Calculated properties

Compound	Symmetry	Functional	Remark	net spin moment [μB per atom]
Tl7RuP8O16F16	C2/m	r²SCAN+rVV10	the magnetic order is undecided	0.06
β-GaAlO3	-	HSE06	-	0.00
Mg24Zn4V3MoO32	P4/mmm	r²SCAN+U	the magnetic order is undecided	0.02
AsSeS	C2	r²SCAN+D4	-	0.00
CuAl3	P4/mmm	r2SCAN	-	0.00
V4Pd2C3	C2/m	LDA	-	0.00
Na7CuSi8O8N8	P1	r²SCAN+rVV10	-	0.00
nickel(II) aluminate spinel	-	r2SCAN	-	0.00
Sc3AsS3	I4132	r²SCAN+rVV10	-	0.00
TcHg7GeAs6P6	R3	r²SCAN+rVV10	the magnetic order is undecided	0.14
NbW2Se2S3Cl	Pm	HSE06+D3	-	0.00
Gd3Si2O8Br	Ima2	r2SCAN	-	0.00
YOsIr	R-3m	r2SCAN	the magnetic order is undecided	0.04
CsRbSn2I6	Pmc2_1	r²SCAN+rVV10	-	0.00
Lu2VSi3	P6_3/mmc	r2SCAN	-	0.32
LiSc6RuI12	R-3	r²SCAN+rVV10	-	0.00